Calculated properties

## monoclinic Sn5Ge4Si (space group No. 8), neutral missing Sn atom (site 2 of 5), supercell size: 30 atoms
LDA results
density of states within about 0.4 eV of the Fermi energy: 0.243 states/eV per atom

## MoPd12 (space group Im-3), neutral Pd vacancy, 26-atom cell
vdW-DF-C09 results
density of states within about 0.4 eV of the Fermi energy: 1.194 states/eV per atom